compound, space group, theory, remark, formation energy from the elements [eV per atom], experiment
BaScGa8, C2/m, PET-OMat-S (machine-learned potential), -, -0.32, -
Ag3Co3Sb2, P4mm, MACE-MPA-0 (machine-learned potential), -, 0.14, -
Ni3Fe2, I4/mmm, r²SCAN, doubtful: it includes the strain energy of another functional's geometry, -0.08, -
cubic cesium lead fluoride, Pm-3m, GGA-PBE, -, -2.53, -
Ru2Ge3, P-3m1, GGA-PBE, -, -0.09, -
tin nitride, P31c, GGA-PBEsol, doubtful, 0.23, -
fluorite titanium dioxide, -, PW91, -, -2.79, TiO2 (phase not stated): formation enthalpy -939.7 kJ/mol (298.15 K)
AlNb6SiC4, P-6m2, PET-MAD-S 1.6 (machine-learned potential), -, -0.65, -